Q: What does r2SCAN give for Tb4IrIn (F-43m)?
A: The reflectance at a wavelength of 450 nm is 54 %, the reflectance at a wavelength of 550 nm is 49 %, the reflectance at a wavelength of 633 nm is 45 % and the reflectance at a wavelength of 650 nm is 45 %.

Task: estimate the r2SCAN+rVV10 result for C11H10Cl2N2NiO (P-1).
Answer: per-atom electron population of the occupied N(2p) states 3.5, occupied N 2p band centre relative to the VBM -5.26 eV, per-atom electron population of the occupied H(1s) states 0.7, occupied H 1s band centre relative to the VBM -6.45 eV, per-atom electron population of the occupied Ni(3d) states 8.3 and occupied Ni 3d band centre relative to the VBM -2.22 eV

Task: estimate the r2SCAN result for Sr2MgPt3Si4 (P-4m2).
Answer: average QTAIM atomic volume of Sr 17.2 Å³, average QTAIM atomic volume of Mg 6.0 Å³, average QTAIM atomic volume of Pt 26.6 Å³ and average QTAIM atomic volume of Si 17.3 Å³

Q: What does HSE06 give for cubic dipotassium hexabromorhenate?
A: The calculated band gap Eg is 2.51 eV.